First-principles data

According to r2SCAN meta-GGA, Hf4AuGaN2 (hafnium gold gallium nitride) [P-6m2, no. 187] has a mean Bader basin volume (Hf) of 13.4 Å³, a mean Bader basin volume (Au) of 25.1 Å³, a mean Bader basin volume (Ga) of 22.3 Å³ and a mean Bader basin volume (N) of 11.9 Å³.
According to r2SCAN meta-GGA, orthorhombic strontium hafnium oxide [Pnma, no. 62] has a mean Bader basin volume (Sr) of 16.3 Å³, a mean Bader basin volume (Hf) of 9.8 Å³ and a mean Bader basin volume (O) of 14.1 Å³.
At the r2SCAN+rVV10 level, RhVTe4 (rhodium vanadium telluride) [Cm, no. 8] shows a mean Bader basin volume (Rh) of 17.4 Å³, a mean Bader basin volume (V) of 11.0 Å³ and a mean Bader basin volume (Te) of 30.6 Å³.
According to r2SCAN meta-GGA, intermetallic Ni4Pt3 [R3, no. 146] has a mean Bader basin volume (Ni) of 10.4 Å³ and a mean Bader basin volume (Pt) of 16.1 Å³.
At the r2SCAN meta-GGA level, Mn3Fe2Ge3 [P63/mcm] shows a mean Bader basin volume (Mn) of 12.6 Å³, a mean Bader basin volume (Fe) of 11.2 Å³ and a mean Bader basin volume (Ge) of 16.4 Å³.
According to r2SCAN meta-GGA, mercuric molybdate (HgMoO4) [C2/c, no. 15] has a mean Bader basin volume (Hg) of 19.5 Å³, a mean Bader basin volume (Mo) of 9.2 Å³ and a mean Bader basin volume (O) of 13.5 Å³.
According to r2SCAN+rVV10, intermetallic BaSrAu2Bi2 [P-3m1, no. 164] has a mean Bader basin volume (Ba) of 28.4 Å³, a mean Bader basin volume (Sr) of 20.0 Å³, a mean Bader basin volume (Au) of 31.4 Å³ and a mean Bader basin volume (Bi) of 36.4 Å³.
According to r2SCAN meta-GGA, SnNb3(PO4)6 [R3] has a mean Bader basin volume (Sn) of 9.3 Å³, a mean Bader basin volume (Nb) of 9.3 Å³, a mean Bader basin volume (P) of 2.8 Å³ and a mean Bader basin volume (O) of 16.5 Å³.
According to r2SCAN meta-GGA, Ba2NdAlO5 (barium neodymium aluminum oxide) [P21, no. 4] has a mean Bader basin volume (Ba) of 24.3 Å³, a mean Bader basin volume (Nd) of 16.6 Å³, a mean Bader basin volume (Al) of 3.6 Å³ and a mean Bader basin volume (O) of 16.4 Å³.
According to r2SCAN meta-GGA, Bi2O3 [P42/nmc] has a mean Bader basin volume (Bi) of 20.8 Å³ and a mean Bader basin volume (O) of 14.6 Å³.
According to r2SCAN meta-GGA, intermetallic HfNb2Pd5Pt4 [I4/mmm, no. 139] has a mean Bader basin volume (Hf) of 11.8 Å³, a mean Bader basin volume (Nb) of 12.4 Å³, a mean Bader basin volume (Pd) of 15.8 Å³ and a mean Bader basin volume (Pt) of 17.9 Å³.
At the r2SCAN meta-GGA level, ScPt7Ge2 (scandium platinum germanide) [I4/mmm, no. 139] shows a mean Bader basin volume (Sc) of 9.2 Å³, a mean Bader basin volume (Pt) of 18.8 Å³ and a mean Bader basin volume (Ge) of 10.9 Å³.
At the r2SCAN+rVV10 level, LiCSO3F3 [P21/c] shows a mean Bader basin volume (Li) of 3.1 Å³, a mean Bader basin volume (C) of 3.2 Å³, a mean Bader basin volume (S) of 4.8 Å³, a mean Bader basin volume (O) of 18.6 Å³ and a mean Bader basin volume (F) of 15.2 Å³.
According to r2SCAN meta-GGA, CrFePt14 [P4/mmm] has a mean Bader basin volume (Cr) of 9.2 Å³, a mean Bader basin volume (Fe) of 9.4 Å³ and a mean Bader basin volume (Pt) of 15.8 Å³.
According to r2SCAN meta-GGA, Pt2RhSn [P4/mmm] has a mean Bader basin volume (Pt) of 17.3 Å³, a mean Bader basin volume (Rh) of 15.1 Å³ and a mean Bader basin volume (Sn) of 13.6 Å³.
According to r2SCAN meta-GGA, intermetallic V11Al [Immm, no. 71] has a mean Bader basin volume (V) of 13.5 Å³ and a mean Bader basin volume (Al) of 15.6 Å³.
At the r2SCAN meta-GGA level, ordered Ba0.5Sr0.5B6 [Fm-3m, no. 225] shows a mean Bader basin volume (Ba) of 21.5 Å³, a mean Bader basin volume (Sr) of 17.0 Å³ and a mean Bader basin volume (B) of 9.4 Å³.
According to r2SCAN meta-GGA, Ca2Cu2O5 (calcium copper oxide) [Pna21, no. 33] has a mean Bader basin volume (Ca) of 12.0 Å³, a mean Bader basin volume (Cu) of 10.2 Å³ and a mean Bader basin volume (O) of 14.3 Å³.
According to r2SCAN meta-GGA, AgMnSe2O8 [C2/m, no. 12] has a mean Bader basin volume (Ag) of 19.0 Å³, a mean Bader basin volume (Mn) of 7.8 Å³, a mean Bader basin volume (Se) of 8.4 Å³ and a mean Bader basin volume (O) of 14.6 Å³.
According to r2SCAN+rVV10, Na7Al2Sb5 [P21/m] has a mean Bader basin volume (Na) of 10.7 Å³, a mean Bader basin volume (Al) of 11.5 Å³ and a mean Bader basin volume (Sb) of 54.8 Å³.
According to r2SCAN meta-GGA, intermetallic Ca2Cu2Sn3 [Cmcm, no. 63] has a mean Bader basin volume (Ca) of 14.7 Å³, a mean Bader basin volume (Cu) of 17.7 Å³ and a mean Bader basin volume (Sn) of 32.3 Å³.
According to r2SCAN meta-GGA, intermetallic Sr2ZnGa5 [Cmcm, no. 63] has a mean Bader basin volume (Sr) of 19.7 Å³, a mean Bader basin volume (Zn) of 25.1 Å³ and a mean Bader basin volume (Ga) of 23.4 Å³.
At the r2SCAN meta-GGA level, intermetallic V6MnGa5 [Cmmm, no. 65] shows a mean Bader basin volume (V) of 12.1 Å³, a mean Bader basin volume (Mn) of 14.2 Å³ and a mean Bader basin volume (Ga) of 16.6 Å³.
According to r2SCAN meta-GGA, LiAcP4O12 [C2/c] has a mean Bader basin volume (Li) of 3.1 Å³, a mean Bader basin volume (Ac) of 21.5 Å³, a mean Bader basin volume (P) of 2.8 Å³ and a mean Bader basin volume (O) of 16.9 Å³.
According to r2SCAN meta-GGA, intermetallic Y3Mg3Pd2Ga [P-62m, no. 189] has a mean Bader basin volume (Y) of 17.7 Å³, a mean Bader basin volume (Mg) of 8.2 Å³, a mean Bader basin volume (Pd) of 38.9 Å³ and a mean Bader basin volume (Ga) of 42.5 Å³.
According to r2SCAN+rVV10, CuAl5Te8 [F-43m] has a mean Bader basin volume (Cu) of 17.3 Å³, a mean Bader basin volume (Al) of 7.8 Å³ and a mean Bader basin volume (Te) of 40.0 Å³.
At the r2SCAN meta-GGA level, intermetallic Ca2MgAl2 [Immm, no. 71] shows a mean Bader basin volume (Ca) of 16.7 Å³, a mean Bader basin volume (Mg) of 12.1 Å³ and a mean Bader basin volume (Al) of 44.0 Å³.
According to r2SCAN meta-GGA, intermetallic Pt3Cu8 [C2/m, no. 12] has a mean Bader basin volume (Pt) of 17.6 Å³ and a mean Bader basin volume (Cu) of 10.8 Å³.
At the r2SCAN meta-GGA level, intermetallic FePdGa2 [P4/mmm, no. 123] shows a mean Bader basin volume (Fe) of 12.2 Å³, a mean Bader basin volume (Pd) of 16.7 Å³ and a mean Bader basin volume (Ga) of 12.4 Å³.
At the r2SCAN meta-GGA level, intermetallic Sr2AgHg [Amm2, no. 38] shows a mean Bader basin volume (Sr) of 23.4 Å³, a mean Bader basin volume (Ag) of 40.3 Å³ and a mean Bader basin volume (Hg) of 43.5 Å³.
At the r2SCAN+rVV10 level, FrGdS2 (francium gadolinium sulfide) [R-3m, no. 166] shows a mean Bader basin volume (Fr) of 38.5 Å³, a mean Bader basin volume (Gd) of 17.0 Å³ and a mean Bader basin volume (S) of 32.3 Å³.
At the r2SCAN+rVV10 level, C7H6O2S5 [P21, no. 4] shows a mean Bader basin volume (C) of 8.6 Å³, a mean Bader basin volume (H) of 6.1 Å³, a mean Bader basin volume (O) of 13.0 Å³ and a mean Bader basin volume (S) of 25.5 Å³.